First-principles data

[Hartree-Fock] Sr2Mg4BiSb3 (space group Amm2) (remark: doubtful: the cell and its end members may not have kept one structure): energy relative to the composition-weighted average of SrMg2Bi2 and SrMg2Sb2 in their I4/mmm forms = 0.879 meV/atom